First-principles data

Task: estimate the BEEF-vdW result for tetragonal Rh₃P₂ (#115).
Answer: formation energy -0.66 eV per atom

Q: What does HSE06 hybrid DFT give for rhombohedral YAgOS (#166)?
A: The formation energy is -2.11 eV per atom.